orthorhombic NaAuSn (No. 62), r2SCAN structure, axes b < a < c by r2SCAN meta-GGA -> mean Fermi velocity 8.24 ×10⁵ m/s
As-substituted, otherwise H-terminated Si(001)-2×1 (a single As, paired with the first atom in its dimer), reaction Cl* + H* → HCl(g) (recombinative desorption) at neighbouring atoms of two dimers in one row (Si-Cl and Si-H), no H on As, 2.36 nm² cell by rev-vdW-DF2//r2SCAN+rVV10 (remark: not checked against measurements) -> reaction energy (to the separated products) 3.14 eV
gaseous 2,2,2-trifluoroethanol (CF3CH2OH), C atom (bonded to 3 F and C), isolated molecule by r2SCAN ΔSCF on r2SCAN+rVV10 geometries -> core-level C 1s binding energy (from the vacuum level, calibrated to one measured line) 298.49 eV, core-level C 1s binding-energy shift (relative to C bonded to 4 H in gaseous CH4) 7.65 eV, initial-state part of the C 1s shift (relative to C bonded to 4 H in gaseous CH4) 7.57 eV, final-state (screening) part of the C 1s shift (relative to C bonded to 4 H in gaseous CH4) 0.08 eV
tungstenite (WS2) (No. 194), magnesium substitutional on tungsten (Mg_W), with the pure elements as reservoirs by rev-vdW-DF2 with HSE06 band edges (remark: not checked against measurements) -> formation energy with Fermi level in mid gap 2.68 eV, most stable charge with Fermi level in mid gap -1 e
H2(ads) + Cl(ads) → HCl(ads) + H(ads) on Al-terminated RuAl(100) by harmonic transition-state theory on r2SCAN+rVV10//rev-vdW-DF2 (remark: the same calculation in rev-vdW-DF2 missed its lab check on barriers; probably too high; only an estimate, as no saddle converged) -> log10 of the forward rate constant in s⁻¹ (200 °C, per site at unit coverages) -5.8, log10 of the forward rate constant in s⁻¹ (300 °C, per site at unit coverages) -2.9, log10 of the forward rate constant in s⁻¹ (400 °C, per site at unit coverages) -0.8
amorphous In-Ga-Zn-O (In:Ga:Zn = 4:1:1), In atom (with a share of the trapped electrons; neighbours O at 2.09, 2.18, 2.25 and 2.35 Å; nearest metal In at 2.94 Å; 1.82 Å from the defect) at an O vacancy (charge 0; the missing O was bonded to 2 In and 1 Ga; nearest metals In at 1.6 Å, In at 1.8 Å, Ga at 2.8 Å, In at 3.2 Å and In at 3.9 Å) by r2SCAN meta-GGA (remark: not checked against measurements; a learned potential made the glass; includes a lasting rearrangement of the glass; with the core hole its sign may differ) -> initial-state In 1s binding-energy shift (relative to its element's mean in the defect-free film) 0.02 eV, initial-state In 1s binding-energy shift (relative to the same atom without the defect) 0.18 eV
the intermediate in the aqueous oxidation of the Si-Si bond of SiH2(OH)-Si(OH)3 (a cluster model of silicon) by H2O2, 3 further explicit waters, etchant at 1 mol/L, multistep oxidation; at this point: adduct by B3LYP-D4/C-PCM -> Si-Si distance (bond to the leaving group) 2.349 Å
amorphous SiO2 with 4.1 OH per nm², MoO2Cl2 adsorbed on a full inhibitor layer of (diethylamino)trimethylsilane (bound by SiMe3(NEt2) + H* → SiC3H9* + C4H11N; 2.8 per nm²), 1.45 nm² cell by rev-vdW-DF2//r2SCAN+rVV10 (remark: not checked against measurements; one patch of a glass that a learned potential made; the slab has a lower form) -> molecular adsorption energy (negative if bound) -0.38 eV
rhombohedral LaNi2Si (No. 166) by RPBE (remark: not checked against measurements) -> squared Drude plasma energy (along a) 29.0 eV², squared Drude plasma energy (along c) 9.92 eV²
amorphous In-Ga-Zn-O (In:Ga:Zn = 5:1:3), In atom (bonded to 6 O; 2.93 Å from the defect) at interstitial H (charge -1; as a hydroxyl; nearest metals Zn at 2.4 Å, In at 2.5 Å, In at 2.6 Å, In at 2.9 Å and In at 3.1 Å) by r2SCAN meta-GGA (remark: not checked against measurements; a learned potential made the glass; it may ionize in a larger cell; metals trap two of the electrons, and in HSE06 such forms are almost never as stable as charge +1; includes a lasting rearrangement of the glass; without the cell's charged background, about 0.2 eV higher per unit of positive charge; with the core hole its sign may differ) -> initial-state In 1s binding-energy shift (relative to its element's mean in the defect-free film) -0.27 eV, initial-state In 1s binding-energy shift (relative to the same atom without the defect) -0.10 eV
clean Ir(111), C atom (in C14H17Ru; bonded to 2 H and C, and to Ir of the surface) of the adsorbed product of the step Ru(EtCp)2 → C14H17Ru* + H* (Ru(EtCp)2 dissociates at a C-H bond of an ethyl's CH3), coverage 0.98 per nm² by r2SCAN ΔSCF on r2SCAN+rVV10 geometries (remark: its lab check passed, but had no case like this; the product may have lower forms) -> core-level C 1s binding energy (from the Fermi level, calibrated to one measured line) 283.11 eV
the fourth transition state in the aqueous cleavage of the Si-N bond of SiF3-NHSiH3 (a cluster model of silicon nitride) by H2F3⁻, 3 further explicit waters, etchant at 1 mol/L, associative path; at this point: H transfer by ωB97M-V/SMD//B3LYP-D4 -> Si-N Wiberg bond order (bond to the leaving group) 0.42, intrinsic atomic orbital charge on the central Si 1.97 e, intrinsic atomic orbital charge on the leaving N -0.95 e